Calculated properties

Task: estimate the r2SCAN result for As<sub>4</sub>Si<sub>2</sub>Zr<sub>3</sub> (space group Pnma, no. 62).
Answer: density 6.30 g/cm³, energy above competing phases 40 meV/atom, cohesive energy 5.09 eV/atom and states at Fermi level 0.26 per eV per atom

Task: estimate the r2SCAN result for CsPt<sub>2</sub>Sn<sub>3</sub> (space group P-3m1, no. 164).
Answer: formation energy -0.41 eV/atom

As measured, Fe3Pt (Pm-3m) has an ordered moment of 2.7 μB (ordered fcc, for Fe) and a saturation moment per atom of 2.24 μB (Cu3Au type, 0 K, ordered state).
Task: estimate the r2SCAN result for L12 Fe<sub>3</sub>Pt (space group Pm-3m, no. 221).
Answer: largest atomic moment 3.11 μB, magnetisation 2.08 T, size of the spin polarisation at Fermi level 77 % and lead of parallel spins over the best other order 118 meV per magnetic atom

Task: estimate the r2SCAN result for Be<sub>2</sub>Cu<sub>3</sub>SiTh<sub>3</sub> (space group P-62m, no. 189).
Answer: magnetic moment 0.14 μB/atom

Q: What does HSEsol give for BaHLuO<sub>2</sub> (space group P3<sub>1</sub>, no. 144)?
A: The computed band gap is 4.74 eV.

Task: estimate the r2SCAN result for Al<sub>36</sub>AuB<sub>11</sub>N<sub>48</sub> (space group P1, no. 1).
Answer: volume 9.7 Å³/atom

Task: estimate the the study of adsorption in the RPA (on RPBE's orbitals and structures) result for Mg<sub>4</sub>NbRh<sub>4</sub>Zn(010) (space group Cmmm, no. 65) (sites: 2).
Answer: energy of CO on one atom less that at its best other site, in the RPA -0.13 eV

Task: estimate the r2SCAN result for Ba<sub>4</sub>Nb<sub>6</sub>O<sub>13</sub> (space group P4mm, no. 99).
Answer: density 6.47 g/cm³, energy above competing phases 116 meV/atom, cohesive energy 6.43 eV/atom and states at Fermi level 0.22 per eV per atom

Q: What does r²SCAN+rVV10 give for H<sub>5</sub>N<sub>8</sub>O<sub>2</sub>Re<sub>3</sub>W<sub>2</sub> (space group P1, no. 1)?
A: The magnetic moment is 0.00 μB/atom.

Task: estimate the r2SCAN result for the (201) surface of RaPdSi (space group P213).
Answer: work function 2.98 eV

Q: What does r2SCAN give for NiPTa(012) (space group Pnma, no. 62) (spin polarization neglected)?
A: The work function is 4.34 eV.

Q: What does r2SCAN give for Zn4GaAl5S12 (space group P1)?
A: The formation energy is -1.08 eV/atom.

Q: What does the study of doping limits (r²SCAN, against HSE06's band edges) give for CdGe<sub>3</sub>Li<sub>6</sub>S<sub>4</sub>Se<sub>4</sub>Te<sub>2</sub> (space group Pc, no. 7)?
A: The n-type doping limit below the conduction-band bottom is 1.01 eV, the p-type doping limit above the valence-band top is 0.98 eV and the lower doping limit is 0.98 eV.

Q: What does r2SCAN give for BaNaSb (space group P-62m, no. 189)?
A: The formation energy is -1.07 eV/atom.

Task: estimate the HSE06 result for BaO<sub>8</sub>Sr<sub>3</sub>Ti<sub>2</sub> (space group P4mm, no. 99).
Answer: computed band gap 3.44 eV

Q: What does r²SCAN+rVV10 give for Al<sub>3</sub>Sb<sub>3</sub>Te<sub>2</sub>Zn<sub>2</sub> (space group Cmc2<sub>1</sub>, no. 36)?
A: The formation energy is -0.34 eV/atom.

Q: What does r2SCAN give for C<sub>8</sub>Sn<sub>2</sub>Ti<sub>7</sub>V<sub>2</sub> (space group R-3m, no. 166)?
A: The elongation of the equilibrium shape is 1, the flatness of the equilibrium shape is 5.32, the share of the equilibrium shape on its main form of face is 73 %, the mean surface energy of the equilibrium shape is 0.69 J/m², the formation energy of a 5 nm particle is -0.668 eV per atom and the sphericity of the equilibrium shape is 0.58.

Task: estimate the r2SCAN result for AlCuNbSi (space group Pmmm, no. 47).
Answer: density 6.22 g/cm³, energy above competing phases 181 meV/atom, cohesive energy 4.93 eV/atom and states at Fermi level 0.43 per eV per atom

Q: What does r²SCAN+rVV10 give for O<sub>5</sub>SbV (space group P2<sub>1</sub>2<sub>1</sub>2<sub>1</sub>, no. 19)?
A: The shear modulus is 33 GPa and the Young's modulus is 81 GPa.

Task: estimate the r²SCAN+rVV10 result for SSiTi (space group P4/nmm, no. 129).
Answer: density 4.05 g/cm³, energy above competing phases 24 meV/atom, cohesive energy 5.38 eV/atom and states at Fermi level 0.22 per eV per atom

Q: What does r2SCAN give for Ti3Au4N2 (space group P-3m1)?
A: The volume is 14.0 Å³/atom.

Task: estimate the r²SCAN, against HSE06's band edges result for interstitial H (H<sub>i</sub>) in La<sub>3</sub>O<sub>6</sub>Sc (space group R-3, no. 148).
Answer: defect's donor level, below the conduction-band bottom 2.20 eV, defect's deepest level, from the nearer band edge 2.20 eV, defect's acceptor level, above the valence-band top 3.44 eV and formation energy of interstitial H⁺ at the valence-band top, from H2 gas -1.92 eV

Q: What does r²SCAN+rVV10 give for K<sub>3</sub>Se<sub>4</sub>V (space group P2<sub>1</sub>2<sub>1</sub>2<sub>1</sub>, no. 19)?
A: The formation energy is -1.20 eV/atom.

Q: What does r2SCAN give for Nb3Pd (space group Pm-3n)?
A: The shear modulus is 77 GPa and the Young's modulus is 204 GPa.